Task: estimate the PBE+U result for Mn₃LaSr₂O₇ (space group Pmmm).
Answer: magnetic moment 1.03 μB per atom

Q: What does GGA-PBE give for Mn₄Se₃Te (space group Pmm2) (-2.4% uniaxial strain along [100])?
A: The mean atomic volume is 19.9 Å³ per atom.